DFT results

Calculations on a Ti atom occupying a Hf lattice site paired with a H interstitial in polar orthorhombic hafnium dioxide (Pca21) (charge 0, spin 1/2, about C1 symmetry, nucleus: O with 1 H at 0.97 Å, 1 Ti at 2.15 Å and 2 Hf at 2.25 to 2.29 Å, 2.15 Å from the atom with the most spin) with hybrid DFT (HSE06) (remark: the electron may be partly the host's own) yield a principal component of A(¹⁷O) with the smallest absolute value of 0.48 MHz, a ¹⁷O HFC principal value Aii (second largest in magnitude) of 4.15 MHz, an oxygen-17 hyperfine interaction tensor eigenvalue farthest from zero of 4.29 MHz and a core spin-polarisation contribution to A_iso(¹⁷O) of -0.22 MHz.